DFT results

gaseous WCl5(py) (name: pentachloro(pyridine)tungsten) was studied in ωB97X-D3(BJ), where its net Hirshfeld charge on the W atom equals 0.48 e, its lowest Hirshfeld partial charge on any Cl atom equals -0.19 e, its most positive Cl net atomic charge by Hirshfeld partitioning equals -0.12 e, its Hirshfeld group charge of pyridine equals 0.27 e, its Hirshfeld spin density on W equals 0.76 and its lowest Hirshfeld spin population on a single Cl atom equals -0.01.